Simulation summary

According to r2SCAN+rVV10, an N atom (in C4H12NSi; bonded to 2 C and Si, and to Ti of the surface) of the adsorbed product of the step SiMe2(NMe2)2 → SiMe2(NMe2)* + NMe2* on clean TiN(100) slab (coverage 0.86 × 10¹⁴ cm⁻²) (remark: the product may have lower forms) has a bond length N-C of 1.47 Å, a bond length N-Si of 1.89 Å, a bond length N-Ti (to the surface) of 2.32 Å and a height above the adsorbate-free surface's top heavy atom of 2.3 Å.
According to HSE06, Al$_\text{Zr}$–Vac$_\text{O}$ in ordered Hf$_{0.5}$Zr$_{0.5}$O$_{2}$ [Pc] (polar orthorhombic phase, Hf and Zr in alternate (001) planes, charge +2, spin 1/2, on the O site with 2 Hf and 2 Zr at a mean 2.19 Å, about C1 symmetry, nucleus: Hf with 7 O at 2.02 to 2.34 Å, 2.34 Å from the atom with the most spin) (remark: the isotropic part lacks core polarization) has a principal ¹⁷⁷Hf hyperfine value (smallest in size) of -7.25 MHz, a principal ¹⁷⁷Hf hyperfine value (middle in size) of -7.76 MHz and a principal ¹⁷⁷Hf hyperfine value (largest in size) of -8.17 MHz.
At the r2SCAN-D4//ωB97X-D3(BJ) level, the reactant complex of the gas-phase protolysis Ir(acac)(CO)2 + CH3OH → Ir(CH3O)(CO)2 + Hacac (singlet; Hacac: acetylacetone (enol), acac: acetylacetonate) (remark: not checked against measurements) shows an enthalpy at 298 K relative to the separated reactants of 16.3 kJ/mol.
According to PBEsol, the band of the Si-H stretch of SiH bonded to three Si (one mode per cell) at the reacting site before the step SiH3CH3(g) → SiH2CH3* + H* (at two bonded surface atoms (bare Si and bare Si)) on otherwise H-covered Si(110) (1.3 nm² cell) (remark: not checked against measurements) has an infrared intensity (per cell, field normal to the surface) of 6.0 km/mol.
At the PBEsol + Boltzmann transport with a constant mean free path level, Y$_{5}$Ge$_{3}$C [P6$_{3}$/mcm] (r2SCAN-relaxed structure) (remark: not checked against measurements) shows a transverse orbital magnetoresistance Δρ/ρ (averaged over three axes, with field times mean free path at 100 T nm) of 3.3 %, a transverse orbital magnetoresistance Δρ/ρ (averaged over three axes, with field times mean free path at 1000 T nm) of 61 %, a longitudinal orbital magnetoresistance Δρ/ρ (averaged over three axes, with field times mean free path at 100 T nm) of 1.6 % and a longitudinal orbital magnetoresistance Δρ/ρ (averaged over three axes, with field times mean free path at 1000 T nm) of 23 %.
According to r2SCAN-D4//ωB97X-D3(BJ), the gas-phase dissociative electron attachment e⁻ + ZrCpH → ZrCp⁻ + H (remark: not checked against measurements) has a thermochemical threshold energy at 0 K of 2.41 eV.
At the LAK on r2SCAN geometries level, a Ga atom (neighbours O at 1.86, 1.88, 2.04 and 2.16 Å; H at 1.64 Å; nearest metal Ga at 3.08 Å; 1.64 Å from the defect) at an O vacancy holding two H (charge +2; as one H on metal and a hydroxyl; the missing O was bonded to 3 Ga; nearest metals Ga at 1.8 Å, Ga at 1.8 Å, Ga at 2.6 Å, Ga at 3.1 Å and Ga at 3.5 Å) in amorphous Ga2O3 (remark: such values missed their lab check; a learned potential made the glass) shows a quadrupole coupling C_Q of ⁷¹Ga of 14.9 MHz and a field-gradient asymmetry η of 0.80.
At the r²SCAN level, an O atom (bonded to 1 In and 2 Ga; 2.70 Å from the defect) at interstitial H (charge -1; as a hydroxyl; nearest metals Ga at 2.5 Å, Ga at 2.5 Å, Ga at 2.8 Å, Ga at 2.9 Å and In at 3.0 Å) in amorphous form of InGaZnO$_{4}$ (remark: such values missed their lab check; a learned potential made the glass; metals trap two of the electrons, and in HSE06 such forms are almost never as stable as charge +1; includes a lasting rearrangement of the glass) shows a quadrupole coupling C_Q of ¹⁷O of 3.61 MHz and a field-gradient asymmetry η of 0.39.
According to PBEsol, H$_\text{i}$–H$_\text{i}$ in 2H-WSe$_{2}$ (2H polytype, at the measured lattice, charge 0, Ci but nearly C2h symmetry, local vibrational mode: the 2nd highest of 5, mainly a rattling of the whole H2 molecule) has a harmonic wavenumber of 671 cm-1.
At the PBEsol level, interstitial As in diamond-cubic Ge [Fd-3m] (in the lowest form on its migration path) (remark: a rival form or path lies close; the same calculation in r2SCAN missed its lab check) shows a relaxation volume (charge +1, Fermi level at the valence band top) of 29.7 Å³ and a relaxation volume (charge +1, Fermi level at the conduction band bottom) of 36.7 Å³.
At the rev-vdW-DF2 with spin-orbit coupling level, a 2 QL α-In$_{2}$Se$_{3}$ film (AcBbA BcCaB from bottom to top, four-coordinate sides face to face) (site order bottom to top, uppercase = anion, symmetric double-gate doping, T$_{el}$ = 300 K, fixed ions) (remark: not checked against measurements; rough if the carriers fill a light pocket) shows a Fermi level minus the valence band maximum with 3×10¹³ holes per cm² of 1 meV, a Fermi level minus the valence band maximum with 1×10¹³ holes per cm² of 34 meV, a Fermi level minus the valence band maximum with 0.3×10¹³ holes per cm² of 65 meV, a Fermi level minus the conduction band minimum with 0.3×10¹³ electrons per cm² of 56 meV, a Fermi level minus the conduction band minimum with 1×10¹³ electrons per cm² of 132 meV and a Fermi level minus the conduction band minimum with 3×10¹³ electrons per cm² of 373 meV.
At the B2GP-PLYP-D3(BJ)//ωB97X-D3(BJ) level, the gas-phase dissociative ionization e⁻ + SiMe2(SiH3) → SiMe2 + SiH3⁺ + 2 e⁻ (remark: not checked against measurements) shows a thermochemical threshold energy at 0 K of 10.33 eV.
At the RPBE level, F at the Σ3 CSL twist boundary on the (110) plane of bcc Mo (boundary loaded with 1.19 solute atoms per nm²) (remark: the same calculation in r2SCAN missed its lab check) shows a segregation energy from its most stable site in bulk Mo (negative if bound) (most stable site) of -0.53 eV.
At the HSE06 level, Si on N's site next to a vacancy of N in beta-Si3N4 [P63/m] (charge -3, spin 1/2, on the N site with 3 Si at a mean 1.74 Å and the N site with 3 Si at a mean 1.74 Å, about C1 symmetry, nucleus: Si with 3 N at 1.75 to 1.80 Å and 1 Si at 2.18 Å, 5.21 Å from the atom with the most spin) (remark: the isotropic part lacks core polarization) shows a principal ²⁹Si hyperfine value (smallest in size) of -44.5 MHz, a principal ²⁹Si hyperfine value (middle in size) of -46.7 MHz and a principal ²⁹Si hyperfine value (largest in size) of -54.3 MHz.
According to ωB97X-D3(BJ), the gas-phase reaction Hf(CH3)2Cp2 + SiH(NH2)3 → HfH(CH3)Cp2 + Si(CH3)(NH2)3 (second reactant: a molecular model of a hydride on nitride; surface modeled: silicon nitride) has a Hf-C distance (reacting bond in the first reactant) of 2.25 Å, a Hf-C Mayer bond order (reacting bond in the first reactant) of 1.07, a Hirshfeld charge on the Hf in the first reactant of 0.53 e, a Si-H distance (reacting bond in the second reactant) of 1.49 Å, a Si-H Mayer bond order (reacting bond in the second reactant) of 0.95 and a Hirshfeld charge on the Si in the second reactant of 0.42 e.
At the harmonic transition-state theory on optB88-vdW//rev-vdW-DF2 level, the surface step CH$_{3}$C(O)CHC(CH$_{2}$)O* + O* → CH$_{2}$C(O)CHC(CH$_{2}$)O* + OH* on the (111) face of nickel (remark: the same calculation in rev-vdW-DF2 missed its lab check on barriers; the barrier may be too low, as DFT didn't follow the whole path) shows a log10 of the forward rate constant in s⁻¹ (200 °C, per site at unit coverages) of 3.5, a log10 of the forward rate constant in s⁻¹ (300 °C, per site at unit coverages) of 5.1, a log10 of the forward rate constant in s⁻¹ (400 °C, per site at unit coverages) of 6.3 and a log10 of the backward rate constant in s⁻¹ (300 °C, per site at unit coverages) of 7.5.
According to r2SCAN+rVV10//rev-vdW-DF2, ZnO (remark: not checked against measurements; has imaginary modes) has a harmonic free energy of formation at 200 °C (from solid Zn and O2 gas at 1 bar) of -1.420 eV/atom, a harmonic free energy of formation at 300 °C (from solid Zn and O2 gas at 1 bar) of -1.370 eV/atom and a harmonic free energy of formation at 400 °C (from solid Zn and O2 gas at 1 bar) of -1.321 eV/atom.
According to r2SCAN+rVV10, vacancy-compensated Tb-doped ZrO$_{2}$ (monoclinic, P21/c) with 6.25% Tb on cation sites and 1.56% vacancies on O sites (zero stress, one Zr$_{30}$Tb$_{2}$O$_{63}$ special quasirandom structure (SQS)) (remark: not checked against measurements) has a mean optical permittivity of 4.80.
According to rev-vdW-DF2, a coherently strained Cu film on bare TiN(100) (remark: the same calculation in r2SCAN+rVV10 missed its lab check on wetting) has an energy per atom to add monolayer 1 from the unstrained bulk metal (negative if it wets) of 0.94 eV, an energy per atom to add monolayer 2 from the unstrained bulk metal of -0.22 eV, an energy per atom to add monolayer 3 from the unstrained bulk metal of 0.06 eV, a change in surface energy from the first monolayer, against the bulk metal of 1.68 J/m² and a binding energy per atom of the first monolayer against free atoms (positive if bound) of 2.66 eV.
At the HSE06 + transition-state theory with a kT/h prefactor level, an O vacancy near the interface of amorphous Al2O3 on β-Ga2O3(-201) (5.0 Å into the amorphous Al2O3 from interface 1, total charge +1, reaction: H in the O vacancy → the vacancy + H on a nearby anion) (remark: one path at one site in one model; not checked against measurements) shows a log10 of the zero-point-corrected reverse rate per second (at 125 °C) of 6.6 and a log10 of the zero-point-corrected reverse rate per second (at 400 °C) of 9.4.
At the rev-vdW-DF2 level, the reaction Ti(C6H6)* → Ti* + C6H6* on Si-terminated C49-TiSi2(021) (axes a < c < b) (remark: this method missed its lab check; only an estimate, as no saddle converged) shows an activation barrier from the adsorbed reactant of 2.22 eV.
At the LAK ΔSCF on r2SCAN geometries level, an O atom (neighbours Ga at 1.83 Å (which has 4 O), Ga at 1.88 Å (4 O), Ga at 2.14 Å (5 O)) in amorphous InGaO_x (In/Ga = 1/5) (quenched structure 2, no defects) (remark: not checked against measurements; a learned potential made the glass) shows a core-level O 1s binding-energy shift (relative to its element's mean in the defect-free film) of 0.11 eV.
According to LDA, C-doped m-HfO$_{2}$ (P21/c), 6.25 cat% C (zero stress, one Hf$_{30}$C$_{2}$O$_{64}$ special quasirandom structure (SQS)) has a mean static permittivity (at fixed strain) of 16.3, a lowest principal static permittivity (at fixed strain) of 14.3, a middle principal static permittivity (at fixed strain) of 16.9 and a highest principal static permittivity (at fixed strain) of 17.6.
According to r2SCAN-D4//ωB97X-D3(BJ), gaseous NbH⁻ (quartet, anion of: niobium monohydride) (remark: a ground state's spin is unsure) has an electronic energy of the sextet relative to the quartet of -0.25 eV.